Computed values

## amorphous In-Zn oxide (In:Zn = 1:5), Zn atom (bonded to 4 O; 3.46 Å from the defect) at an O vacancy (charge 0; the missing O was bonded to 2 In and 2 Zn; nearest metals In at 1.5 Å, Zn at 2.0 Å, In at 2.5 Å, Zn at 2.5 Å and Zn at 3.3 Å)
DFT-r2SCAN results
remark: such values missed their lab check; a learned potential made the glass; includes a lasting rearrangement of the glass
⁶⁷Zn C_Q: 21.0 MHz
quadrupolar asymmetry parameter ηQ: 0.66

## non-crystalline In-Zn oxide of metal composition In:Zn = 1:3, Zn atom (with a share of the trapped electrons; neighbours O at 1.88, 1.91 and 1.94 Å; nearest metal Zn at 2.80 Å; 2.42 Å from the defect) at an O vacancy (charge 0; the missing O was bonded to 2 In and 2 Zn; nearest metals Zn at 1.8 Å, In at 2.2 Å, In at 2.2 Å, Zn at 2.4 Å and Zn at 3.1 Å)
LAK on r2SCAN geometries results
remark: such values missed their lab check; a learned potential made the glass; it may ionize in a larger cell
⁶⁷Zn C_Q: 45.9 MHz
quadrupolar asymmetry parameter ηQ: 0.45